First-principles data

Formula  System  Method  Remark  Principal ⁶⁹Ga hyperfine value (smallest in size) [MHz]  Principal ⁶⁹Ga hyperfine value (middle in size) [MHz]  Principal ⁶⁹Ga hyperfine value (largest in size) [MHz]
GaN  complex of manganese replacing gallium and a nitrogen vacancy (MnGa–VN), charge +3, spin 2, about Cs symmetry, nucleus: Ga with 4 N at 1.92 to 1.99 Å, 3.13 Å from the atom with the most spin, mean of 2 alike  HSE  the isotropic part lacks core polarization  8.48  8.95  10.7